Compound & Space group & Case & Functional & Remark & Result \\
\hline
α-quartz silicon dioxide & - & Mg$_\text{Si}$–H$_\text{i}$ center, charge -1, C1 symmetry, local vibrational mode: the highest of 3, mainly a stretch of O-H & PBEsol at r2SCAN's lattice & - & harmonic vibrational frequency (72-site supercell, single k-point) 3141 1/cm \\
hydroxylated α-Al2O3(0001), with 15.3 bridging OH per nm² & - & band of the bend of OH bonded to two Al (the higher in wavenumber of 2 such; one mode per cell) at the reacting site before the step O-H* + SiH3(NSi2H6) → O-SiH3* + disilazane, 1.4 nm² cell & PBEsol & such values missed their lab check in r2SCAN+rVV10 & wave number (harmonic) 906 1/cm \\
Si (silicon) & - & C$_\text{Si}$–In$_\text{Si}$ center, charge -1, C3v symmetry, local vibrational mode: the 2nd highest of 2 & r2SCAN & - & wave number within the harmonic approximation 534 1/cm; harmonic vibrational frequency (64-site supercell, single k-point) 541 1/cm \\
monoclinic hafnia & - & Si$_\text{Hf}$–H$_\text{i}$ center, charge -1, C1 symmetry, local vibrational mode: the highest of 6, mainly a stretch of Si-H & r2SCAN & - & wave number within the harmonic approximation 2738 1/cm; ω$_{harm}$ (defect H → D) 1969 1/cm; wavenumber ν̃ in the harmonic approximation (Si-30 replacing Si-28 on the defect's Si site) 2735 1/cm \\
4H-silicon carbide & - & As$_\text{Si}$–H$_\text{i}$ center, 4H polytype, charge 0, Cs symmetry, local vibrational mode: the 3rd highest of 3 & PBEsol at r2SCAN's lattice & - & wave number within the harmonic approximation 1398 1/cm \\
β-silicon nitride & - & B$_\text{Si}$–H$_\text{i}$ center, charge 0, C1 symmetry, local vibrational mode: the highest of 4, mainly a stretch of N-H & HSE06 at r2SCAN's lattice & - & wave number within the harmonic approximation 3550 1/cm \\
clean Ru(0001) & - & band of the C-H stretch of CH3 bonded to N (the 3rd highest in wavenumber of 5 such; one mode per cell) at the reacting site after the step Hf(NMe2)4 → Hf(NMe2)3* + NMe2*, 1.0 nm² per periodic cell & rev-vdW-DF2 & such values missed their lab check in r2SCAN+rVV10; the product may have lower forms & wave number (harmonic) 2819 1/cm \\
InGaZnO4 & P2/m & Al on Ga's site next to interstitial O, Ga and Zn ordered in rows, charge +2, C1 symmetry, local vibrational mode: the highest of 5 & r2SCAN & its lab check passed, but had no case like this & wave number within the harmonic approximation 898 1/cm; ¹⁸O-labelled mode wavenumber in the harmonic approximation (label replacing the ¹⁶O of the defect) 868 1/cm; ω$_{harm}$ (¹⁶O → ¹⁸O at an O 1.44 Å from the defect O) 884 1/cm \\
Ge (germanium) & - & F$_\text{i}$–H$_\text{i}$ center, at the measured lattice, charge 0, C3v symmetry, local vibrational mode: the 3rd highest of 3, a bend or wag of H across its bonds to Ge and Ge, 2-fold degenerate & RPBE & the structure may be metastable in r2SCAN & harmonic vibrational frequency (64-site supercell, single k-point) 347 1/cm \\
hydroxylated rutile SnO2(110), with 4.7 terminal OH and 4.7 bridging OH per nm² & - & band of the O-H stretch of hydrogen-bonded OH bonded to two Sn (6 modes per cell), 1.3 nm² cell & r2SCAN+rVV10 & such values missed their lab check in r2SCAN+rVV10 & intensity-weighted average harmonic wavenumber 2949 1/cm; harmonic wavenumber with deuterium substituted for hydrogen 2154 1/cm \\
monoclinic gallium(III) oxide & - & Be$_\text{Ga}$–Cl$_\text{O}$ center, charge 0, at a 4-fold site of Ga and a 3-fold site of O, Cs symmetry, local vibrational mode: the 2nd highest of 2 & PBEsol at r2SCAN's lattice & its lab check passed, but had no case like this; may lie within the host's longitudinal optical band & wave number within the harmonic approximation 810 1/cm \\
ZnO (zinc(II) oxide) & - & N$_\text{O}$–H$_\text{i}$ center, charge 0, Cs symmetry, local vibrational mode: the 3rd highest of 3, a bend or wag of H across its bond to N & r2SCAN & - & wave number within the harmonic approximation 770 1/cm; harmonic frequency ω with nitrogen-15 substituted for the defect's nitrogen-14 atom 769 1/cm \\